Computed values

- SiOCH, modeled as methylated amorphous SiO2 with 2.8 Si-CH3 and 1.4 OH per nm², H2 adsorbed on a full inhibitor layer of hexafluoroacetylacetone (enol) (bound by Hhfac + OH* → C5HO2F6* + H2O; 0.7 per nm²), cell footprint 1.45 nm²: optB88-vdW//r2SCAN+rVV10 (remark: r2SCAN+rVV10 missed its lab check on layers' densities and losses; one patch of a glass that a learned potential made; the slab may have a lower form) molecular ΔE_ads (negative for binding) -0.08 eV
- Hf(NEt2)4 adsorbed on Si(100)-(2×1), with one H on each dimer atom, coverage 0.42 per nm², intact: ωB97M-V//r2SCAN+rVV10 (remark: not checked against measurements) adsorption energy, negative when adsorption is favourable -0.98 eV
- a free-standing (-111) film of 5 cation layers cut from monoclinic (P21/c) HfO2, with 1 H2O taken up on each face per 44 Å² cell: LDA on r2SCAN+rVV10 geometries (remark: not checked against measurements) excess energy over the bulk monoclinic (P21/c) polymorph and free H2O molecules at 0 K 194.1 meV per cation
- NiAl(110) slab with one N atom substituted at the Ni site 2.1 Å below its Al/Ni-terminated surface, nitrogen relaxes away from the ideal site: BEEF-vdW on rescaled rev-vdW-DF2 geometries (remark: the same calculation in rev-vdW-DF2 missed its lab check on pure metals; metastable, as the impurity lies lower away from the site) formation energy of substitutional N on the Ni site relative to NH3(g) − 3/2 H2(g) and ferromagnetic Ni(s) 2.40 eV, segregation energy ΔE_seg referenced to a like site 4.2 Å beneath the surface (negative values favour this site) -0.06 eV
- antipolar orthorhombic (Pbca) Hf0.5Zr0.5O2 with Ge on 6.25% of the cation sites, clamped to the polar phase's (001) plane at +3% biaxial strain, in its own lowest orientation, one quasi-random Hf15Zr15Ge2O64 cell: r2SCAN+rVV10 (remark: not checked against measurements) shortest pseudocubic lattice parameter 4.875 Å, intermediate pseudocubic lattice parameter 5.168 Å, longest pseudocubic lattice parameter 5.436 Å
- Mg-doped rutile TiO2 with 1 Mg replacing Ti and 1 O vacancy per 8 formula units, RuO2-clamped (110) epitaxial film, most stable arrangement identified, space group P1, ideal rutile axis convention with a ≤ b, fixed-strain monodomain values at 0 K: DFT (PBEsol) (remark: the same calculation in r2SCAN+rVV10 missed its lab check; for one orientation of the dopants; the cell is polar, so this may be a frozen ferroelectric's response; undoped rutile TiO2 comes out much too soft) average static permittivity ⟨ε_s⟩ 129, out-of-plane static dielectric constant 101, static κ along the a axis 84.6, static κ along the b axis 83.4, static relative permittivity along the c axis 218
- reaction NH3* + F* → NH2* + HF* on Rh(111) precovered with 6.0 N per nm², 1.01 nm² of surface per periodic cell: harmonic transition-state theory on rev-vdW-DF2 (remark: this method missed its lab check on clean surfaces' barriers; the layer has a lower arrangement that the search missed; a lower minimum lies just before the saddle) log10 of the forward rate coefficient in s⁻¹ per surface site at 200 °C, for unit coverages of the reactants 3.8, log10 of the forward rate coefficient in s⁻¹ per surface site at 300 °C, for unit coverages of the reactants 5.3, log10 of the forward rate coefficient in s⁻¹ per surface site at 400 °C, for unit coverages of the reactants 6.4
- gas-phase EI fragmentation ReH2 + e⁻ → [ReH]⁺ + H + 2e⁻: CCSD(T)//ωB97X-D3(BJ) (remark: not checked against measurements; a ground state's spin is unsure) thermochemical onset at 0 K 9.98 eV
- reaction Al(N(CH3)2)(Cp)* → Al(Cp)* + N(CH3)2* on Al-terminated θ-CuAl2(001): rev-vdW-DF2 Al-N bond length in the transition state (breaking bond) 3.38 Å, rigid-slab imaginary frequency at the first-order saddle point, given as a positive number 50 cm-1, Bader charge on the adsorbate in the transition state (net) -0.62 e, ZPE difference between transition state and initial state -0.04 eV
- two-atom system of uncharged Zr and Cs in free space, zero of energy at infinitely separated atoms, lowest electronic state obtained: scalar-relativistic Hartree-Fock (remark: not checked against measurements) interatomic potential at 2.4 Å 2.696 eV, interatomic potential at 2.6 Å 1.557 eV, interatomic potential at 2.8 Å 0.932 eV, interatomic potential at 3 Å 0.549 eV
- GaN, Ga antisite on the N site, most stable geometry for each charge state: DD-r2SCAN (remark: not checked against measurements) charge-state transition level (+/0) referenced to the VBM 2.37 eV, pressure derivative of the (+1/0) level position above the valence-band maximum 3 meV/GPa, pressure dependence of the (+1/0) level depth below E_C, d(E_C − E_T)/dP 34 meV/GPa
- amorphous Al2O3 slab with a surface OH density of 7.2 nm⁻² after a single ligand exchange between (NtBu)2(NMe2)2Mo and O-H* giving O-Mo(NtBu)2(NMe2)* and Me2NH, reaction Mo(NtBu)2(NMe2)* + H2 → MoH(NtBu)2* + HNMe2, cell footprint 2.22 nm²: HSE06-D3(BJ)//r2SCAN+rVV10 (remark: not checked against measurements; one patch of a glass that a learned potential made; the precursor's own reaction is doubtful; the slab has a lower form) E_TS − E_IS, with the adsorbed state as initial state (IS) 1.49 eV, transition-state energy relative to the separated reactants 1.39 eV, adsorbed-product state energy with respect to the isolated reactants 0.01 eV, ΔE_r for non-interacting reactants going to non-interacting products 1.18 eV, energy required to desorb the gaseous product 1.17 eV
- β-Si3N4(0001) with 6.0 NH2 and 6.0 NH per nm², etch step (*N)2SnF2 + HCl(g) → (*N)SnClF2 + *NH (HCl breaking the Sn-N back bond; once the site has reacted with 1 HF; Sn in place of the reacting Si atom; the site also has a dative bond to *NH2), 1.50 nm² cell: transition-state theory on rev-vdW-DF2//r2SCAN+rVV10 (remark: r2SCAN+rVV10 missed its lab check on barriers; a higher saddle may lie on the way) log10(r/s⁻¹) for barrier crossing per vacant site from the gas at 1 Torr and 250 °C -16.8, log10(r/s⁻¹) for barrier crossing per vacant site from the gas at 1 Torr and 600 °C -9.3
- flake-C10 adsorbed on Ru(0001), flake-C10: two fused rings of six bare carbon atoms: rev-vdW-DF2 net Bader charge of the adsorbate -2.03 e, adsorption-induced work function change at a coverage of one adsorbate per 1.59 nm² 0.01 eV, highest unscaled harmonic adsorbate frequency ω_max 1272 cm-1
- bare Co(0001) slab, O atom (in C5MoO5; bonded to C and Mo) of reacted Mo(CO)6 (split into C5MoO5 (on Co) and CO (on Co)), coverage 1.19 × 10¹⁴ cm⁻²: r2SCAN on r2SCAN+rVV10 geometries (remark: other products may be lower) atoms-in-molecules (AIM) charge on O in the ground state -1.15 e, Bader charge of O with the core hole (hole charge included) -0.75 e, increase in the adsorbate's Bader electron population with the core hole (an overestimate of the charge transfer) 0.99
- gas-phase reaction BiH2I → BiH + HI: ωB97M(2)//ωB97M-V (remark: not checked against measurements; the products need a change of spin) single-step enthalpy barrier at 298 K 139.2 kJ mol⁻¹